Simulation summary

Crystal  Space group  Case  Functional  Remark  Result
wurtzite AlN  P63mc  Be on Al's site next to Si on Al's site, charge 0, C1 symmetry, local vibrational mode: the highest of 2, mostly of atoms other than the defect's Si and Be, in a phonon gap  r2SCAN  -  share of the mode's kinetic energy (on an N 1.78 Å from the defect's Si) 0.16; share of the mode's kinetic energy (on an N 1.80 Å from the defect's Si) 0.16; share of the mode's kinetic energy (on an N 1.79 Å from the defect's Si) 0.06; share of the mode's kinetic energy (on the defect's Be) 0.03
Rh(100) surface reaction Cp + O → cyclo[CCHCHCHCH] + OH (all species adsorbed)  -  -  optB88-vdW//rev-vdW-DF2  not checked against measurements  reaction energy (each species adsorbed separately) 0.79 eV